Crystal; Space group; System; Theory; Remark; Result
NiCu₇; Cmmm, orthorhombic; -; PBE; -; average DOS within approximately ±0.2 eV of the Fermi level 0.380 states/eV per atom
Zr₄CSb₄; I4/mmm, tetragonal; at the lattice parameters of Zr₄CAs₄; PBE; -; average DOS within approximately ±0.2 eV of the Fermi level 0.744 states/eV per atom
WAs₂; I4/mmm, tetragonal; -; LDA; -; "average DOS within approximately ±0.2 eV of the Fermi level 0.805 states/eV per atom; average Fermi velocity 4.752 10⁵ m/s"
RuIrNiAl; R3m, rhombohedral; -; r2SCAN; -; average DOS within approximately ±0.2 eV of the Fermi level 1.110 states/eV per atom
NbMoS₄; -; sheet, isotropic in-plane strain of -2%; LDA; -; "average DOS within approximately ±0.2 eV of the Fermi level 0.578 states/eV per atom; energy relative to the unstrained structure 13.35 meV/atom; average in-plane stress (tensile positive) -3.251 N/m"
Pb₂Si₃C₃Sn₂; R3m, rhombohedral; under 4 GPa; r2SCAN; -; average DOS within approximately ±0.2 eV of the Fermi level 0.243 states/eV per atom
ZrHfCN; Cm, monoclinic; (010)-plane biaxial strain: +3%; PBE; -; "average DOS within approximately ±0.2 eV of the Fermi level 0.265 states/eV per atom; energy relative to the unstrained structure 34.82 meV/atom; direction-averaged in-plane stress σ_ip (positive for tension) 14.47 GPa"
Ru₄PtNi₃; P4/mmm, tetragonal; -; PBEsol; -; average DOS within approximately ±0.2 eV of the Fermi level 1.439 states/eV per atom
In2GaSb3; P3m1; -; optB88-vdW; doubtful; average DOS within approximately ±0.2 eV of the Fermi level 0.025 states/eV per atom
cubic Laves phase ZrNi₂; -; under 3 GPa; AM05; -; average DOS within approximately ±0.2 eV of the Fermi level 1.018 states/eV per atom
MoMn5Ir2; Amm2; -1.6% biaxial strain in the (010) plane; PBEsol; -; "average DOS within approximately ±0.2 eV of the Fermi level 1.119 states/eV per atom; energy relative to the unstrained structure 11.78 meV/atom; direction-averaged in-plane stress σ_ip (positive for tension) -9.722 GPa"
B2 YRh; Pm-3m; -; PBEsol; -; "average DOS within approximately ±0.2 eV of the Fermi level 0.561 states/eV per atom; average Fermi velocity 4.781 10⁵ m/s; shear modulus (VRH average) 37.50 GPa; polycrystalline Young's modulus (Hill) 102.0 GPa; c11 165.8 GPa; c12 100.1 GPa"
ZrCuSi₂; P4/nmm, tetragonal; (001)-plane biaxial strain: -3%; LDA (VWN); -; average DOS within approximately ±0.2 eV of the Fermi level 0.370 states/eV per atom
Ni₃Pd; Fm3̄m, cubic; -; PBEsol; -; "average DOS within approximately ±0.2 eV of the Fermi level 1.619 states/eV per atom; average Fermi velocity 2.370 10⁵ m/s; near-E_F spin polarization -58.00 %; largest on-site spin moment 0.635 μ_B"
Ta2CrC3; Immm; -2% biaxial strain in the (001) plane; PBEsol; -; "average DOS within approximately ±0.2 eV of the Fermi level 0.421 states/eV per atom; near-E_F spin polarization 23.16 %; largest on-site spin moment 1.930 μ_B; energy relative to the unstrained structure 17.23 meV/atom; direction-averaged in-plane stress σ_ip (positive for tension) -13.54 GPa"
Sn₃C₂; R3m, rhombohedral; -; rev-vdW-DF2; -; average DOS within approximately ±0.2 eV of the Fermi level 0.197 states/eV per atom